First-principles data

Crystal & Symmetry & Case & Method & Result & expt. \\
\hline
NaOsO$_{3}$ & Cmcm, orthorhombic & NM calculation & r²SCAN & density 8.09 g/cm^3; cohesive energy per atom 4.88 eV/atom; density of states at the Fermi level 0.569 per eV per atom & - \\
Hg(IO$_{3}$)$_{2}$ & P2$_{1}$, monoclinic & - & r²SCAN & density 6.29 g/cm^3; energy above the lowest-energy combination of other phases 21 meV atom⁻¹; cohesive energy per atom 2.54 eV/atom & - \\
Ge$_{2}$TeSe & R3m, rhombohedral & - & r2SCAN+rVV10 & density 5.61 g/cm^3; cohesive energy per atom 3.47 eV/atom & - \\
MgHg(CO3)2 & R-3 & - & r²SCAN & density 5.38 g/cm^3; energy above the lowest-energy combination of other phases -10 meV atom⁻¹; cohesive energy per atom 5.07 eV/atom & - \\
CsFeO$_{2}$ & I$\bar{4}$2d, tetragonal & - & r²SCAN & density 4.99 g/cm^3; energy above the lowest-energy combination of other phases -126 meV atom⁻¹; cohesive energy per atom 4.54 eV/atom & - \\
LiSb$_{3}$O$_{4}$Br$_{2}$ & Amm2, orthorhombic & - & r²SCAN & density 5.61 g/cm^3; cohesive energy per atom 3.69 eV/atom & - \\
PdCuZn & Cmcm, orthorhombic & - & r²SCAN & density 9.88 g/cm^3; cohesive energy per atom 3.49 eV/atom; density of states at the Fermi level 0.255 per eV per atom & - \\
Na$_{3}$AsTe$_{3}$ & R3m, rhombohedral & - & r²SCAN & density 3.68 g/cm^3; energy above the lowest-energy combination of other phases 50 meV atom⁻¹; cohesive energy per atom 2.54 eV/atom & - \\
CoTe$_{2}$ & R$\bar{3}$m, rhombohedral & - & r2SCAN+rVV10 & density 7.43 g/cm^3; energy above the lowest-energy combination of other phases 48 meV atom⁻¹; cohesive energy per atom 3.48 eV/atom; density of states at the Fermi level 0.44 per eV per atom & CoTe2 (marcasite, Pnnm): density 8 g/cm³ (from X-ray cell), cohesive energy 3.1 eV per atom (atomization enthalpy at 298 K, emf cell) \\
MgTa3H4 & P2/m & - & r²SCAN & density 11.24 g/cm^3; energy above the lowest-energy combination of other phases 177 meV atom⁻¹; cohesive energy per atom 4.42 eV/atom; density of states at the Fermi level 0.27 per eV per atom & - \\
Ra2SrBr6 & Immm & - & r2SCAN+rVV10 & density 4.97 g/cm^3; energy above the lowest-energy combination of other phases 36 meV atom⁻¹; cohesive energy per atom 4.03 eV/atom & - \\
SnTe & P6$_{3}$/mmc, hexagonal & - & r2SCAN+rVV10 & density 6.37 g/cm^3; energy above the lowest-energy combination of other phases 34 meV atom⁻¹; cohesive energy per atom 3.23 eV/atom; density of states at the Fermi level 0.02 per eV per atom & SnTe (Fm-3m): density 6.48 g/cm³, cohesive energy 568 kJ/mol (heats of formation) \\
CsK$_{3}$Au$_{3}$ & P6$_{3}$/m, hexagonal & - & r²SCAN & density 5.00 g/cm^3; energy above the lowest-energy combination of other phases 38 meV atom⁻¹; cohesive energy per atom 2.21 eV/atom; density of states at the Fermi level 0.28 per eV per atom & - \\
Ac2MgO4 & Cmce & - & GGA-PBEsol & density 8.90 g/cm^3 & - \\
FeNiCuGe & Pmmm, orthorhombic & - & r²SCAN & density 8.76 g/cm^3; cohesive energy per atom 4.29 eV/atom; density of states at the Fermi level 0.525 per eV per atom & - \\
zircon-type ScVO$_{4}$ & I4$_{1}$/amd, tetragonal & - & r2SCAN+rVV10 & density 3.81 g/cm^3; energy above the lowest-energy combination of other phases -81 meV atom⁻¹; cohesive energy per atom 6.61 eV/atom & density 3600 kg/m³ \\